compound, space group, system, theory, DOS within ~0.2 eV of E_F [states/eV per atom], strain energy E_s [meV atom⁻¹], σ_uniaxial (tensile > 0) [GPa]
AuC2GeMo4, "P-6m2, hexagonal", -0.8% uniaxial strain along [11-20], DFT-PBEsol, 0.576, 0.667, -1.998